{"formula": "FeCoSi2", "sg": "P21", "case": "(100)-oriented surface, 4.4 Å film", "xc": "DFT (PBEsol)", "workfunction [eV]": 4.6}
{"formula": "HfTaN2", "sg": "P-6m2", "case": "(11-20)-oriented surface, 6.1 Å film", "xc": "vdW-DF2", "workfunction [eV]": 3.8}
{"formula": "ZrSnSe4", "sg": "P2/m", "case": "two-dimensional crystal, 1 layer", "xc": "DFT-LDA", "workfunction [eV]": 6.1}
{"formula": "BiSbSeTe2", "case": "neutral V_Bi (next to 4 Se and 2 Te) in a sheet, 20-atom cell", "xc": "hybrid DFT (HSE06)", "remark": "doubtful", "workfunction [eV]": 5.5}
{"formula": "PdAuSn8", "case": "film with its surfaces parallel to the (010) planes, about 12 Å thick (on the ordered crystal's own axes), with Ge for the outermost Sn", "xc": "rev-vdW-DF2", "workfunction [eV]": 4.4}
{"formula": "CaF2-type NiSi2", "case": "(111)-oriented surface, 18.7 Å film", "xc": "DFT-LDA", "workfunction [eV]": 4.6, "experiment": "NiSi2 (Fm-3m): work function = 5.03 eV"}
{"formula": "CaCoNiAs2", "sg": "I-4m2", "case": "(100)-oriented surface, 4.0 Å film", "xc": "DFT (PBEsol)", "workfunction [eV]": 4.7}
{"formula": "FeSb2", "sg": "Pnnm", "case": "(001)-oriented surface, 7.8 Å film", "xc": "DFT (PBE)", "remark": "doubtful", "workfunction [eV]": 4.0}